Computed values

Q: What does r2SCAN give for PaPtIn [P-62m]?
A: The volume is 22.0 Å³/atom.

Task: estimate the r²SCAN+rVV10 result for barium monoferrite (BaFe<sub>2</sub>S<sub>4</sub>).
Answer: density 4.02 g/cm³ and cohesive energy 4.65 eV/atom

Task: estimate the rev-vdW-DF2 result for indium aluminum telluride (InAlTe<sub>2</sub>) [No. 140].
Answer: energy of formation -0.40 eV/atom

Task: estimate the r²SCAN+rVV10 result for scheelite-type NaO<sub>4</sub>Tc [No. 88].
Answer: density 3.87 g/cm³, energy above competing phases -150 meV/atom and cohesive energy 4.99 eV/atom

Task: estimate the r²SCAN+rVV10 result for LaTh<sub>3</sub> intermetallic [No. 221].
Answer: energy of formation 0.04 eV/atom

Q: What does r²SCAN with the coupling to phonons give for Li<sub>2</sub>PdBi intermetallic [No. 216]?
A: The Sommerfeld coefficient γ in r2SCAN is 4.60 mJ/(mol K²).

Q: What does r²SCAN, from the Fermi surface give for cesium cadmium arsenide (Cs<sub>3</sub>Cd<sub>4</sub>As<sub>4</sub>) [No. 25]?
A: The mean plasma frequency is 1.98 eV.

Task: estimate the r²SCAN, for one domain at 0 K result for cesium lead fluoride (Cs<sub>3</sub>Pb<sub>2</sub>F<sub>7</sub>) [No. 7].
Answer: size of the longitudinal piezoelectric coefficient d along c 11.0 pC/N

Q: What does r²SCAN+rVV10 give for KInGeTe4 [I-4]?
A: The volume is 36.8 Å³/atom.

Q: What does r2SCAN give for thallium silver telluride (TlAgTe) [No. 129]?
A: The energy above competing phases is 8 meV/atom.

Task: estimate the r2SCAN result for BaO4H2 [Pccn].
Answer: static permittivity 9.2

Q: What does r2SCAN give for magnesium gold germanide (MgAuGe) [No. 216]?
A: The volume is 19.8 Å³/atom.

Q: What does r²SCAN+rVV10 give for Br<sub>5</sub>Cd<sub>2</sub>Cs<sub>2</sub>I [No. 97]?
A: The hole mass in the heaviest direction is 2.76 mₑ, the holes' distance to the next band at their edge is 0.03 eV, the electrons' least distance to the next band, among the states near their edge is 3.74 eV, the holes' least distance to the next band, among the states near their edge is 0.00 eV, the distance from the electrons' edge to the other spin's is 0.00 eV and the distance from the holes' edge to the other spin's is 0.00 eV.

Task: estimate the Boltzmann equation in PET-MAD, on a structure that the potential relaxed and DFT didn't result for ILiRb<sub>2</sub>Te [No. 129] (temperature: 300).
Answer: mean lattice thermal conductivity at 300 K by the Boltzmann equation in a learned potential 0.84 W/(m K), lattice thermal conductivity in its best direction at 300 K by the Boltzmann equation in a learned potential 1.13 W/(m K), lattice thermal conductivity in its worst direction at 300 K by the Boltzmann equation in a learned potential 0.24 W/(m K), ratio of the best direction's lattice thermal conductivity to the worst's at 300 K by the Boltzmann equation in a learned potential 4.67, mean lattice thermal conductivity with one isotope of each element at 300 K by the Boltzmann equation in a learned potential 0.84 W/(m K) and mean width of the phonons, as a share of their frequency, at 300 K by the Boltzmann equation in a learned potential 5.0 %

Task: estimate the PBEsol, quasi-harmonic to first order result for magnesium beryllium nitride (MgBe<sub>2</sub>N<sub>2</sub>) [No. 164].
Answer: mean linear thermal expansion at 300 K by PBEsol 8.4 10⁻⁶/K, mean linear thermal expansion from 300 to 1000 K by PBEsol 11.6 10⁻⁶/K and mean Grüneisen parameter at 300 K by PBEsol 1.44

Q: What does r²SCAN+rVV10 give for PbI2 [P21/c]?
A: The calculated band gap is 2.46 eV.
In the lab, PbI2 (hexagonal, P-3m1) shows a band gap of 2.57 eV.